In$_3$Au$_{12}$Sb (Fmm2) was studied in HSE06 (remark: doubtful: it includes the strain energy of another functional's geometry), where its ΔE$_{mix}$ vs. Pmmn Au$_3$In and Pmmn Au$_3$Sb equals -7.377 meV atom⁻¹.